DFT results

Q: What does DFT-r2SCAN give for CoCuS<sub>4</sub> in P2<sub>1</sub>/c, #14?
A: The formation energy is -0.31 eV per atom.